crystal; symmetry; system; method; remark; result
InN (indium mononitride); -; Ga dopant on an In site, isotropic average, with 1e20 neutral defects per cm³; r²SCAN + T-matrix and Boltzmann transport; this method missed its lab check; "lattice thermal conductivity at 300 K with a boundary scattering length of 20 nm 10.6 W/mK; lattice thermal conductivity at 300 K with a boundary scattering length of 100 nm 24.4 W/mK; lattice thermal conductivity at 300 K with a boundary scattering length of 1000 nm 48.4 W/mK"
free-standing (-111) slab of monoclinic (P21/c) ZrO2 with 6 cation layers; -; bare, doped with 1 Ti for Zr per 44 Å² cell, dopants in the outermost cation layer; one-shot HSE06 on r²SCAN+rVV10 orbitals and geometries; the same calculation in r2SCAN+rVV10 missed its lab check; E_seg (vs. middle of the film, negative = favorable) -0.228 eV per Ti
GaN (gallium mononitride); -; P dopant on a N site, charge +1, spin 1/2, about C1 symmetry, nucleus: Ga with 3 N at 1.90 to 1.92 Å and 1 P at 2.29 Å, 2.29 Å from the atom with the most spin; HSE06; the isotropic part lacks core polarization; "principal value of A(⁶⁹Ga) closest to zero -70.2 MHz; intermediate-magnitude principal value of the ⁶⁹Ga hyperfine tensor -158 MHz; ⁶⁹Ga principal hyperfine coupling constant (largest in magnitude) -159 MHz"
clean C54-TiSi2(001) slab; -; O atom (bonded to O, and to Si of the surface) of intact adsorbed O2, adsorbate coverage of 0.64 per nm²; r²SCAN ΔSCF on r²SCAN+rVV10 geometries; "not checked against measurements; the thin slab distorts; the surface is metastable, as it has a lower form; at best metastable, as a reacted form is lower"; "E_B(O 1s) + Φ(adsorbate-free surface) − E_B(O 1s of O bonded to 2 H in gas-phase H2O) -4.67 eV; O 1s BE shift due to initial-state effects, relative to O with bonds to 2 H in H2O vapor, with the adsorbate-free surface's WF added 1.11 eV; O 1s binding-energy shift due to final-state effects, relative to oxygen bonded to 2 hydrogen atoms in gaseous H2O, after adding the work function of the surface without adsorbates -5.78 eV"
gas-phase reaction MoH2Cp2 → MoHCp2 + H; -; -; r²SCAN-D4//PBE0-D3(BJ); not checked against measurements; 298 K enthalpy of reaction 276.3 kJ mol⁻¹
Ru_Co defect 3.8 Å beneath the Si-terminated (111) surface of CoSi2; -; -; RPBE on rescaled rev-vdW-DF2 geometries; "the same calculation in rev-vdW-DF2 missed its lab check on pure metals; the thin clean slab is slightly more stable with its upper planes slid; a whole plane shifted sideways, so it may depend on the slab's size"; Ru-on-Co substitutional formation energy E_form with chemical potentials from the elemental solids (Co ferromagnetic) 0.66 eV
Al3Sc (scandium trialuminide); Pm-3m; vacancy-assisted Ni migration, Al sublattice, paired with V_Al, rich limits at the elemental references or the onset of spontaneous vacancy formation, other compounds not considered; r2SCAN; "this method missed its lab check; diffusion in real samples may be far faster"; "activation energy of diffusion with equilibrium vacancies, Al-rich 2.82 eV; activation energy of diffusion with equilibrium vacancies, Sc-rich 2.17 eV"
amorphous In-Ga-Zn-O (In:Ga:Zn = 5:1:3); -; O atom (bonded to 3 In and 1 Zn at 1.98 to 2.17 Å), pristine structure from quench run 4; r²SCAN with semicore states; "such values missed their lab check; a learned potential made the glass"; C_Q(¹⁷O) 1.73 MHz
gaseous GaBr3(NHMe2); -; name: tribromo(dimethylamine)gallium; ωB97X-D3(BJ); -; "Ga partial atomic charge (Hirshfeld) 0.34 e; Hirshfeld charge per Br atom -0.22 e; Hirshfeld charge on the dimethylamine ligand 0.32 e"
electron-impact ion-pair formation from gas-phase As(O)H giving AsH⁺ and O⁻; -; -; B2GP-PLYP-D3(BJ)//ωB97X-D3(BJ); not checked against measurements; thermochemical onset at 0 K 12.72 eV
h-boron nitride; P63/mmc; As dopant on a B site; HSE06; -; "As–N nearest-neighbour bond length for charge +2 1.71 Å; magnitude of the As displacement from its lattice site for defect charge +2 0.84 Å; As–N nearest-neighbour bond length for charge +1 1.74 Å; magnitude of the As displacement from its lattice site for defect charge +1 0.72 Å; As–N nearest-neighbour bond length for charge 0 1.81 Å; magnitude of the As displacement from its lattice site for defect charge 0 0.74 Å"
clean Mo(110); -; "surface Mo atom (bonded to 10 Mo, and to N of the adsorbate; 0.1 Å above the adsorbate-free surface's top heavy atom; one of 3 alike) beside reacted Ta(NMe2)5 (split into C8H24N4Ta (on Mo) and C2H6N (on Mo)), adsorbate coverage of 0.89 per nm²"; r²SCAN on r²SCAN+rVV10 geometries; other products may be lower; "Bader effective charge of molybdenum in the ground state 0.17 e; atoms-in-molecules (AIM) charge on Mo with the core vacancy present and its charge counted -0.29 e; highest minus lowest initial-state Mo 3d5/2 core-level shift (CLS) among like atoms 0.08 eV"
the gas-phase oxidative addition WCp2 + H2 → WH2Cp2; -; -; ωB97M-V//ωB97X-D3(BJ); "this method missed its lab check on activation energies; spin-contaminated; strong spin-orbit coupling is left out"; Δ‡H at 298 K (singlet PES, referenced to separated reactants) 41.2 kJ mol⁻¹
(CH3)2CHNHC(CH3)2⁻ formation by electron attachment to gas-phase HNiPr2 with loss of a neutral hydrogen atom; -; parent molecule: diisopropylamine; CCSD(T)//ωB97X-D3(BJ); not checked against measurements; thermochemical onset at 0 K 3.89 eV
the aqueous conversion of [Sr(HPO4)(H2O)7] (square antiprismatic, singlet, ligand bound by 1 phosphoryl O, protonated at phosphoryl O) to [Sr(HPO4)(H2O)6] (pentagonal bipyramidal, singlet, ligand bound by 1 phosphoryl O, protonated at phosphoryl O); -; "balanced by liquid water; ligand, in any protonation state: phosphate"; ωB97M-V/SMD//B3LYP-D4 with no outer waters; not checked against measurements; ΔG° at 25 °C 9.0 kJ mol⁻¹
C2H2 over Ir(111) partly covered by a (2×2) O adlayer of one-quarter monolayer in fcc threefold hollows; -; not dissociated, surface concentration 0.98E14 cm-2; rev-vdW-DF2; a bond of the surface opens; shortest interfacial C-O bond, adsorbate C to substrate O 1.27 Å
the gas-phase reaction ZrH4 + H2S → ZrH3(SH) + H2; -; -; ωB97M(2)//PBE0-D3(BJ); "not checked against measurements; the reactants first form a complex; the barrier from the reactants' complex may be much higher"; one-step enthalpic barrier at 298 K, measured from the isolated reactants -26.8 kJ mol⁻¹
a free-standing (111) film of 8 cation layers cut from cubic (Fm-3m) HfO2; -; bare, held to its symmetry; r²SCAN+rVV10; "not checked against measurements; keeps its phase only while its symmetry is held; the k-mesh can miss a band edge"; "ionisation potential averaged over the two faces 7.22 eV; E_ea averaged over the two sides 2.83 eV; calculated band gap E_g (counting any surface states) 4.38 eV"
W–O bond cleavage in WO2(OH)-OWO2OH (WO3 cluster model) by HO2⁻ in aqueous solution with the anion's O–O bond left intact; -; 3 additional explicit H₂O, etchant at 1 mol L⁻¹, path starting with binding of the new group at the metal center; ωB97M-V/SMD//B3LYP-D4; "this method missed its lab check; rough, as its top isn't a saddle; the metal has fewer neighbors than in many solids, so may react far more easily than its film; the metal may hold too few waters; ωB97M-V's barriers on metals are below measured ones; forms with a further bridge, which can be much lower, were left out"; "ΔG‡(25 °C, largest rise from reactants or any earlier minimum) 26.7 kJ mol⁻¹; decadic logarithm of the Eyring–Polanyi rate per bond in s⁻¹ at 25 °C with etchant at 1 mol dm⁻³ 8.1"
gas-phase reaction Zr(N(CH3)2)4 → ZrH(N(CH3)2)3 + CH3NCH2; -; -; PBE0-D3(BJ); "the same calculation in ωB97M-V missed its lab check on main-group barriers; the saddle lies below the separated products"; "activation enthalpy ΔH‡ at 298 K, one step 176.8 kJ mol⁻¹; one-step entropy of activation (298 K, 1 bar) -25 J/(mol K)"
diamond cubic Si; Fd-3m; Sn on Si's site next to a vacancy of Si, charge 0, spin 1, about D3d symmetry, nucleus: Si with 4 Si at 2.36 to 2.39 Å, 3.92 Å from the atom with the most spin, mean of 6 alike; r²SCAN on HSE06 geometries; the ground state is unsure; net spin within the atom's Voronoi cell 0.013 electrons
gaseous Nb(NtBu)(OH)2; -; name: (tert-butylimido)dihydroxoniobium; ωB97M-V without VV10//ωB97X-D3(BJ); not checked against measurements; electronic contribution to the mean static polarizability 17.0 Å³
stack of two antiparallel ZrSe2 monolayers slipping from the AbC AcB to the AbC BaC stacking sequence; -; biaxial strain of -2%, stacking sequence read from the bottom up, capital letters denote anions; HSE06-D3(BJ) on r²SCAN+rVV10 geometries; not checked against measurements; "change in the vacuum-to-vacuum electric potential difference, top minus bottom -137.8 mV; switchable P_2D (half the absolute change in vertical dipole per area) 0.610 pC/m"
F_O in amorphous In-Zn oxide (In:Zn = 1:5); -; averaged across sites, E_F at the CBM, relative to half the F2 and half the O2 energies; HSE06 (relaxed in HSE06); "a learned potential made the glass; not checked against measurements"; E_form, charge state +1 -1.14 eV